Calculated properties

hybrid DFT (HSE06) predicts that O interstitial in amorphous In-Zn-O (In:Zn = 1:2) (at a site where it rests at charge 0 as a peroxide ion, with O bonded to Zn at 1.95 Å, Zn at 2.30 Å, In at 2.31 Å, and O bonded to Zn at 1.93 Å, Zn at 2.11 Å, Zn at 2.41 Å) (remark: a learned potential made the glass; not checked against measurements, and a related check on crystals missed; one site in one model) has a transition level above valence band (0/-2) of 1.48 eV. r²SCAN+rVV10 gives the reaction Zr* + 4 F* + 3 Si(CH3)3(OCH3)(g) → Zr vacancy + ZrF(OCH3)3(g) + 3 SiF(CH3)3(g) at a top Zr atom (originally bonded to 6 F) on β-ZrF4(100) (1.54 nm² cell) (remark: this method missed its lab check on which materials etch) an overall reaction energy per atom removed of 3.17 eV. r²SCAN+rVV10 predicts that a silicon dangling bond back-bonded to three carbon atoms near the interface of SiO2 with the (11-20) face of 4H-SiC (0.8 Å into the 4H-SiC from interface 2, total charge 0, reaction: Si• + H2 → Si-H + H) (remark: one path at one site in one model; the H2 is bound to the site; the same calculation in HSE06 missed its lab check) has an energy of the initial state relative to the neutral dangling bond alone and H2 in the gas of 1.02 eV, an energy of the transition state relative to the neutral dangling bond alone and H2 in the gas of 1.11 eV, an energy of the final state relative to the neutral dangling bond alone and H2 in the gas of 1.06 eV and a reaction energy from separated reactants to separated products of 0.94 eV. rev-vdW-DF2 predicts that a trilayer with WS2 outer layers, a MoS2 middle layer and an AbA CaC AbA arrangement (registry given bottom first, anions in caps, strained to a shared lattice constant a) (remark: not checked against measurements) has a valence band maximum relative to the vacuum above of -5.534 eV and a conduction band minimum relative to the vacuum above of -4.461 eV. HSE06 on r²SCAN geometries gives a Zn atom (bonded to 3 O at 1.90 to 1.92 Å) in InGaZnO4 with an amorphous structure (quenched sample no. 8, free of defects) (remark: such values missed their lab check; a learned potential made the glass) a quadrupole coupling C_Q of ⁶⁷Zn of 55.0 MHz. a collision-limit estimate on PBE0-D3(BJ) gives the gas-phase reaction GaH2I → GaH2 + I (remark: not checked against measurements) a log10 of an upper bound on the high-pressure rate constant in s⁻¹ (200 °C) of -18.8, a log10 of an upper bound on the high-pressure rate constant in s⁻¹ (300 °C) of -12.8 and a log10 of an upper bound on the high-pressure rate constant in s⁻¹ (400 °C) of -8.5. DFT (LDA) predicts that ZrO2 in the antipolar Pbca structure with a cation-site Te doping level of 6.25% (fully relaxed Zr30Te2O64 supercell, one special quasi-random structure) (remark: not checked against measurements) has a shortest edge of the pseudocubic cell of 5.004 Å, a middle edge of the pseudocubic cell of 5.051 Å and a longest edge of the pseudocubic cell of 5.224 Å. r²SCAN-D4/SMD//B3LYP-D4 with no outer waters gives the substitution equilibrium [Al(H2O)6]³⁺ + F⁻ ⇄ [AlF(H2O)5]²⁺ + H2O in aqueous medium (remark: the same calculation in ωB97M-V/SMD missed its lab check; the method's mean absolute error on like measurements is 8.8 log units) a log10 of the binding constant at 25 °C of 26.7. r²SCAN+rVV10 predicts that the band of the rock of CH3 bonded to Si (mixed with the wag of SiH2 bonded to C and Si; 2 modes per cell) at the reacting site after the step SiH3CH3(g) → SiH2CH3* + H* (at the two atoms of one dimer (bare Si and bare Si)) on bare Si(001)-2×1 (lateral cell size 2.4 nm²) (remark: not checked against measurements; this method's intensities are noisy on Si and Ge, and weak ones by twofold or more; the product may have lower forms) has an infrared intensity (per cell, field normal to the surface) of 110 km/mol. B3LYP-D4/C-PCM gives the third transition state in the aqueous cleavage of the Si-Si bond of Si(SiH3)(SnH3)(OH)-SiH3 (a cluster model of SiGeSn) by OH⁻ (3 further explicit waters, etchant at 1 mol/L, associative path; at this point: H transfer) a Si-Si distance (bond to the leaving group) of 3.985 Å and a magnitude of the imaginary frequency of 1005 cm-1. DFT (r2SCAN) predicts that wurtzite AlN with Sc on 33.3% of the cation sites ((0001) film at 0% biaxial strain, one quasi-random Al32Sc16N48 cell, single domain) (remark: not checked against measurements) has a piezoelectric constant e33 of 2.42 C/m², a piezoelectric constant e31 of -0.72 C/m², a piezoelectric constant e15 of -0.23 C/m² and a piezoelectric constant e31,f of a clamped film of -2.21 C/m². DD-r²SCAN gives Y on Hf's site in HfO2 (Pca21) (net spin 1 μB at charge 0 and 0 μB at charge -1) (remark: the same atoms are lower as another defect; from an extrapolated curve; such values missed their lab check) a relaxation energy (charge 0, from the geometry of charge -1) of 1.11 eV and a Huang Rhys factor (charge 0, from the geometry of charge -1) of 36. RPBE gives Bi at the Σ11 (113)[1-10] symmetric tilt grain boundary in fcc Cu (one solute atom per 0.85 nm²) (remark: the same calculation in r2SCAN missed its lab check) a segregation energy from a substitutional site in bulk Cu (negative if bound) (most stable site) of -0.49 eV. DFT (r2SCAN) gives a Zn atom (bonded to 4 O; 3.96 Å from the defect) at interstitial H (charge -1; as a hydroxyl; nearest metals Zn at 2.5 Å, Zn at 2.7 Å, Zn at 2.8 Å, Ga at 2.9 Å and Ga at 3.0 Å) in amorphous Ga-Zn-O with Ga:Zn = 1:2 (remark: not checked against measurements; a learned potential made the glass; it may ionize in a larger cell; metals trap two of the electrons, and in HSE06 such forms are almost never as stable as charge +1; without the cell's charged background, about 0.2 eV higher per unit of positive charge; with the core hole its sign may differ) an initial-state Zn 1s binding-energy shift (relative to its element's mean in the defect-free film) of -0.49 eV and an initial-state Zn 1s binding-energy shift (relative to the same atom without the defect) of -0.31 eV. harmonic transition-state theory on r²SCAN+rVV10//rev-vdW-DF2 predicts that the reaction AlH3(N(CH3)3)* → AlH3* + N(CH3)3* on Al-terminated θ-CuAl2(001) precovered with 8.2 Cl per nm² (simulation cell of 1.46 nm² in the surface plane) (remark: the same calculation in rev-vdW-DF2 missed its lab check on clean surfaces' barriers; the surface itself rearranges; any barrier to entering the layer is left out; no saddle, and the path may rise further; may be too fast, as any rise to the separated fragments isn't counted) has a log10 of the reaction probability per collision from the gas (300 °C, if the layer doesn't block it) of 0.0. r²SCAN+rVV10 predicts that the reaction GaH(g) + NH2* → NH(GaH2)* (insertion in a surface bond) at a surface Al atom on otherwise H-terminated AlN(0001) (H adatoms at 0.75 per surface atom, one of them on an adjacent Al, 1.00 nm² cell) (remark: the surface rearranged as it relaxed) has a length of the new Ga-N bond in the product of 1.83 Å and a length of the new Ga-H bond in the product of 1.52 Å. PBEsol + harmonic transition-state theory on rescaled r²SCAN geometries and vibrations predicts that F diffusing interstitially in TiAlN2 (I41/amd, no. 141) (kick-out configuration with F in place of N at the energy minimum, transport along the fastest axis [001]) (remark: not checked against measurements; most of the impurity would be trapped at vacancies, so a measured diffusivity would be lower; reaching this path from the most stable site may cost more) has a log10 of the diffusivity in m²/s (100 °C) of -23.1, a log10 of the diffusivity in m²/s (400 °C) of -16.2, a log10 of the diffusivity in m²/s (800 °C) of -12.9, an activation energy of diffusion (Arrhenius slope at 400 °C) of 1.15 eV and a log10 of the diffusion prefactor D0 in m²/s (400 °C) of -7.5. r²SCAN+SOC gives Nb5Ge3 (P63/mcm) (r2SCAN structure) a mean Fermi velocity of 2.42 ×10⁵ m/s. DFT (r2SCAN) predicts that an O atom (bonded to 1 In, 1 Ga and 2 Zn; 2.84 Å from the defect) at an O vacancy holding one H (charge +1; as H on metal; the missing O was bonded to 1 In, 2 Ga and 1 Zn; nearest metals Ga at 1.8 Å, Zn at 2.0 Å, Ga at 2.3 Å, In at 2.6 Å and In at 3.3 Å) in a-InGaZnO (In:Ga:Zn = 2:1:3) (remark: not checked against measurements; a learned potential made the glass; without the cell's charged background, about 0.2 eV higher per unit of positive charge; with the core hole its sign may differ) has an initial-state O 1s binding-energy shift (relative to its element's mean in the defect-free film) of 0.52 eV and an initial-state O 1s binding-energy shift (relative to the same atom without the defect) of -0.11 eV. r²SCAN+rVV10 predicts that an isolated Y atom on unsupported graphene with a 21.8° tilt GB made up of five- and seven-membered rings (where the adatom comes to rest) has a Bader charge of Y of 1.42 e and a shortest Y-C distance of 2.43 Å. r²SCAN+rVV10//rev-vdW-DF2 gives H atom transfer from adsorbed CH2CHCH to the Si-terminated TaSi2(10-12) surface, leaving CHCHCH* (remark: not checked against measurements) a reaction energy (each species adsorbed separately) of -0.47 eV. LAK on r²SCAN geometries predicts that an O atom (neighbours Ga at 1.86 Å (which has 4 O), Zn at 1.93 Å (4 O), In at 2.11 Å (4 O); 2.98 Å from the defect) at an O vacancy (charge +1; the missing O was bonded to 1 In and 2 Ga; nearest metals Ga at 1.8 Å, In at 1.9 Å, Ga at 2.8 Å, Ga at 3.2 Å and Ga at 3.6 Å) in a-InGaZnO (In:Ga:Zn = 2:3:1) (remark: a learned potential made the glass; this form is never the stable one in HSE06) has a net s spin on the atom (in its PAW sphere) of 0.006 electrons and a net p spin on the atom (in its PAW sphere) of 0.061 electrons. r²SCAN+rVV10 gives Hf(OiPr)4 adsorbed on dried amorphous SiO2, with strained, exposed Si and 1.4 free OH per nm² (coverage 0.34 per nm², intact) (remark: one small patch, and a learned potential made the glass; the surface is metastable, as it has a lower form; at best metastable, as a reacted form is lower in r2SCAN+rVV10) a shortest bond from adsorbate Hf to surface O of 2.08 Å, a shortest bond from adsorbate O to surface Si of 1.75 Å, a largest change in Hf-O bond length on adsorption of 0.245 Å and a largest change in C-O bond length on adsorption of 0.066 Å. DFT (PBEsol) gives germanium-doped monoclinic ZrO2, S.G. P21/c, 6.25% cation-site doping, 3.12% of O sites vacant and uncompensated (fully relaxed Zr30Ge2O62 supercell, one special quasi-random structure) (remark: not checked against measurements) a mean static permittivity (at fixed strain) of 21.3, a mean optical permittivity of 5.43, a lowest principal static permittivity (at fixed strain) of 18.4, a middle principal static permittivity (at fixed strain) of 22.0 and a highest principal static permittivity (at fixed strain) of 23.4.